Simulation summary

ordered Ta0.5Nb0.5C [P4/mmm] was studied in DFT-PBEsol, where its cell volume per atom equals 11 Å^3/atom.